We ran r2SCAN+rVV10 on a vacuum-separated Hf$_{0.5}$Zr$_{0.5}$O$_2$ (110) slab containing 8 cation layers and constructed from the monoclinic structure (space group P21/c) (alternating Hf and Zr planes, 1 × (2 N substituted for 3 O) per 38 Å² cell on each surface) (remark: not checked against measurements) and found that its (d_7,8 − d$_{bulk}$)/d$_{bulk}$ for cation planes numbered from the face with higher E$_{vac}$ is -4.9 %.